ordered InP₀.₅As₀.₅ (Pmc2₁) / HSE06 / lattice constant a 4.235 Å / lattice constant b 7.339 Å / lattice constant c 6.952 Å / density 5.158 g/cm³ / mean distance to the nearest neighbour 2.577 Å / mean distance from In to its 4 nearest neighbours 2.599 Å
ordered HgS₀.₂₅Se₀.₇₅ (Pmm2) / r2SCAN / lattice constant a 4.324 Å / lattice constant b 8.660 Å / lattice constant c 6.119 Å